Computed values

RbUO3 [Pm-3m] by HSE -> theoretical VBM–CBM gap 3.4 eV
MoIr2 [Pnma], Pt substituting for Ir (site 2 of 2), 1 in 16 by r2SCAN+SOC -> mean density of states in a window of roughly ±0.4 eV centred on E_F 0.551 states/eV per atom
Ta₆VRu [I4/mmm, tetragonal], Fe substituting for Ru (Fe_{Ru}), on 1 of 4 sublattice sites by PET-OMat-S (machine-learned potential) -> energy of substitution 1.0 eV
Zr₂AuB₂(110) slab [Cmmm, orthorhombic], 9.1 Å thick film by GGA-PBEsol -> mean density of states in a window of roughly ±0.2 eV centred on E_F 0.622 states/eV per atom
Ru2Rh [P3m1], Pd substituting for Rh (site 4 of 4), 25% Pd by WC+SOC -> mean density of states in a window of roughly ±0.4 eV centred on E_F 0.991 states/eV per atom
Mg₆YTi [P4/mmm, tetragonal], neutral Y-on-Mg antisite (Y_{Mg}) (site 2 of 2), 32-atom supercell, referenced to the pure elements by GGA-PBEsol -> E_form 0.2 eV
Sr2TiOsO6 [Fm-3m], N substituting for O, 1 in 18 by SevenNet-l3i5 (machine-learned potential) -> energy of substitution 3.1 eV
MnCo₄(110) slab [I4/m, tetragonal], 3.9 Å thick film by HSE -> theoretical VBM–CBM gap 0.0 eV
GeS2 [I-42d], I substituting for S, 1 in 20 by GGA-PBEsol -> cell spin magnetic moment 1 μB, maximum local spin moment 0.125 μB
Y6As2SbBi3 [P-1], La substituting for Y (next to 3 As and 3 Bi), 1 in 18 by r²SCAN -> mean density of states in a window of roughly ±0.4 eV centred on E_F 0.136 states/eV per atom
MnPdTe₂ [R3m, rhombohedral] by rev-vdW-DF2 -> mean density of states in a window of roughly ±0.4 eV centred on E_F 0.532 states/eV per atom, spin polarization near E_F 21.76 %, maximum local spin moment 3.566 μB
Hf2AgZn2 [P4/mbm], neutral N interstitial, 30-atom cell, from the pure elements by HSE (remark: doubtful: it includes the strain energy of another functional's geometry) -> E_form -1.7 eV